Simulation summary

## clean (110) surface of tungsten, reaction Hf(NMe2)4 → Hf(NMe2)3* + NMe2* (Hf(NMe2)4 = tetrakis(dimethylamido)hafnium) at a full inhibitor layer of pyrrole (bound by pyrrole → C4H4N* + ½ H2; 4.7 per nm²), less one molecule per cell,, 1.48 nm² cell, gas at 10 Pa
transition-state theory on optB88-vdW//r²SCAN+rVV10 results
remark: not checked against measurements; the product can fall back, so it assumes a further step that takes 1 s; with estimated vibrations
log10(net TOF / s⁻¹) at 150 °C, without competing reactions: -20.8
log10(net TOF / s⁻¹) at 250 °C, without competing reactions: -20.5
log10(net TOF / s⁻¹) at 350 °C, without competing reactions: -20.3